{"compound": "SrTe2", "space_group": "Pnma", "system": "neutral Te vacancy (7-fold site), 24-atom cell, Sr-rich", "method": "r2SCAN", "remark": "doubtful: the cells may differ in a second way, such as a distortion that only some of them made, so their differences needn't come from the stated change", "formation energy [eV]": -0.58}